DFT results

With rev-vdW-DF2, we obtain for gaseous W(C5Me5)(CF3)(CO)3 (CF3 has SMILES F[C-](F)F) (from the crystal with space group Pna21, 4 formula units per primitive cell) a total dipole moment μ_tot of 7.75 D and an average W–C bond length of 2.224 angstrom.